When the (0001) surface plane of AgScZr2Te6 [P-31m] is calculated with the study of adsorption in HSE06+D4 (starting from r2SCAN's structures), the ΔE_ads(CO) at the HSE06-D4 level is -0.66 eV.

We ran the study of adsorption in HSE06+D4 (starting from r2SCAN's structures) on the (110) surface plane of ZnAlCrS4 [Imma] (slab: large) and found that its ΔE_ads(CO) at the HSE06-D4 level is -0.85 eV.

When the (100) surface plane of spinel ZnSc2Se4 (slab: large) is calculated with the study of adsorption in HSE06+D4 (starting from r2SCAN's structures), the ΔE_ads(CO) at the HSE06-D4 level is -0.68 eV.

We ran the study of adsorption in HSE06+D4 (starting from r2SCAN's structures) on the (110) surface plane of CuZn2AlS4 [Pmn2_1] and found that its ΔE_ads(CO) at the HSE06-D4 level is -0.57 eV.

We ran the study of adsorption in HSE06+D4 (starting from r2SCAN+rVV10's structures) on the (110) surface plane of AgCd3Pd(PO4)3 [C2/c] (slab: large) and found that its ΔE_ads(CO) at the HSE06-D4 level is -1.02 eV.

When the (100) surface plane of PdAlGeIrTe2 [P2_1/c] (slab: large) is calculated with the study of adsorption in HSE06+D4 (starting from r2SCAN+rVV10's structures), the ΔE_ads(CO) at the HSE06-D4 level is -0.73 eV.

We ran the study of adsorption in HSE06+D4 (starting from r2SCAN+rVV10's structures) on the (010) surface plane of CuAlSn2P4 [Pmn2_1] (slab: large) and found that its ΔE_ads(CO) at the HSE06-D4 level is -0.64 eV.

We ran the study of adsorption in HSE06+D4 (starting from r2SCAN's structures) on the (101) surface of Li2Ba2AsP [Pmmn] (slab: large) and found that its ΔE_ads(CO) at the HSE06-D4 level is -0.75 eV.

We ran the study of adsorption in HSE06+D4 (starting from r2SCAN's structures) on the (001) surface plane of Lu2Te3 [Fddd] and found that its ΔE_ads(CO) at the HSE06-D4 level is -0.69 eV.

When the (001) surface plane of LiCu3Ti2O6 [C2/m] is calculated with the study of adsorption in HSE06+D4 (starting from r2SCAN's structures), the ΔE_ads(CO) at the HSE06-D4 level is -1.61 eV.

We ran the study of adsorption in HSE06+D4 (starting from r2SCAN's structures) on the (001) surface plane of Cu2Zn3SiS6 [C2] (slab: large) and found that its ΔE_ads(CO) at the HSE06-D4 level is -0.73 eV.

When the (001) surface plane of PdAlF5 [C2/c] is calculated with the study of adsorption in HSE06+D4 (starting from r2SCAN's structures), the ΔE_ads(CO) at the HSE06-D4 level is -1.00 eV.

When the (010) surface plane of Ac2MgTiS6 [P2_1/c] (slab: large) is calculated with the study of adsorption in HSE06+D4 (starting from r2SCAN+rVV10's structures), the ΔE_ads(CO) at the HSE06-D4 level is -0.65 eV.

When the (010) surface of Zn3CoSe4 [Pmc21] is calculated with the study of adsorption in HSE06+D4 (starting from r2SCAN's structures), the ΔE_ads(CO) at the HSE06-D4 level is -0.35 eV.

When the (010) surface plane of CuSi2P3 [Cc] (slab: large) is calculated with the study of adsorption in HSE06+D4 (starting from r2SCAN's structures), the ΔE_ads(CO) at the HSE06-D4 level is -0.72 eV.

We ran the study of adsorption in HSE06+D4 (starting from r2SCAN+rVV10's structures) on the (100) surface of HgAl2S4 [I-4] (slab: large) and found that its ΔE_ads(CO) at the HSE06-D4 level is -0.82 eV.